Computed values

[HSEsol] monoclinic ordered GeS0.8Te0.2 [#12] (remark: doubtful: the gap is so narrow that the bands may be inverted): CBM effective mass = 0.08 m0
[mTASK] trigonal Sr2BaSb2 [#164]: CBM effective mass = 0.72 m0